DFT results

Crystal	Symmetry	System	Functional	mh* in the lightest direction (HSE06) [m0]	Largest eigenvalue of the HSE06 hole effective mass tensor [m0]	Assured valence-band density of states effective mass at the HSE06 level [m0]	Valence band complexity factor Nv*K* from HSE06	Assured Nv*K* for holes (HSE06)	Minimum vertical separation between the two highest valence bands near the VBM (HSE06) [eV]
Ag2TeS3	Cc	carriers: holes	DFT-HSE06	0.63	3.21	2.07	2.4	2.4	0.12